amorphous HfO₂ with 6.7 OH/nm², reaction Ru(tmm)(CO)3 → Ru(tmm)(CO)2* + CO (Ru(tmm)(CO)3 = tricarbonyl(trimethylenemethane)ruthenium) at a full inhibitor layer of butylphosphonic acid (bound by BuPO3H2 + OH* → PC4H10O3* + H2O; 3.3 per nm²), less one molecule per cell,, 10 Pa gas pressure, 1.19 nm² cell / transition-state theory on optB88-vdW//r²SCAN+rVV10 (remark: not checked against measurements; an unconfirmed saddle; one patch of a glass that a learned potential made; with estimated vibrations) / log10 of the rate constant from the adsorbed state in s⁻¹ at 250 °C -7.4
amorphous SiO₂ with 4.1 OH/nm², reaction Ru(dmbd)(CO)3 → Ru(dmbd)(CO)2* + CO (Ru(dmbd)(CO)3 = tricarbonyl(2,3-dimethylbutadiene)ruthenium) at a full inhibitor layer of acetic acid (bound by AcOH + OH* → C2H3O2* + H2O; 3.4 per nm²), less one molecule per cell,, 10 Pa gas pressure, 1.45 nm² cell / transition-state theory on rev-vdW-DF2//r²SCAN+rVV10 (remark: not checked against measurements; one patch of a glass that a learned potential made; the slab has a lower form; with estimated vibrations) / log10 of the rate constant from the adsorbed state in s⁻¹ at 250 °C -4.0
(0001) surface of β-Si₃N₄ with 6.0 OH and 6.0 NH groups per square nanometre, reaction O-H* + HfCp(OMe)3 → O-Hf(OMe)3* + CpH (HfCp(OMe)3 = (cyclopentadienyl)trimethoxohafnium), 10 Pa gas pressure, 1.50 nm² cell / transition-state theory on ωB97M-V//r²SCAN+rVV10 (remark: r2SCAN+rVV10 missed its lab check on sticking probabilities; a higher saddle may lie on the way; the slab has a lower form; with estimated vibrations) / log10 of the rate constant from the adsorbed state in s⁻¹ at 250 °C 1.8
amorphous Al₂O₃ with 7.2 OH/nm², reaction O-[C3H9Si]* + GaCl3 → O-GaCl2* + [C3H9Si]Cl at a full inhibitor layer of (dimethylamino)trimethylsilane (bound by SiMe3(NMe2) + H* → SiC3H9* + C2H7N; 2.7 per nm²), 10 Pa gas pressure, 1.11 nm² cell / transition-state theory on rev-vdW-DF2//r²SCAN+rVV10 (remark: not checked against measurements; one patch of a glass that a learned potential made; the slab has a lower form; with estimated vibrations) / log10 of the rate constant from the adsorbed state in s⁻¹ at 250 °C -1.5
bare Ru(0001), reaction [C2H5S]* + Hf(NMe2)4 → NMe2* + [C2H5S]Hf(NMe2)3 (Hf(NMe2)4 = tetrakis(dimethylamido)hafnium) at a full inhibitor layer of ethanethiol (bound by EtSH → C2H5S* + ½ H2; 6.3 per nm²), less one molecule per cell,, 1.57 nm² cell, gas at 10 Pa / transition-state theory on optB88-vdW//r²SCAN+rVV10 (remark: not checked against measurements; from a constrained structure, not a true saddle; with estimated vibrations) / log10 of the rate constant from the adsorbed state in s⁻¹ at 250 °C -24.3
bare W(110), reaction MoCl5 → MoCl4* + Cl* at a full inhibitor layer of pentanenitrile (bound by BuCN → C5H8N* + ½ H2; 2.7 per nm²), 1.48 nm² cell, gas at 10 Pa / transition-state theory on optB88-vdW//r²SCAN+rVV10 (remark: not checked against measurements; an unconfirmed saddle; the inhibitors move aside, over an unknown barrier; with estimated vibrations) / log10 of the rate constant from the adsorbed state in s⁻¹ at 400 °C 9.3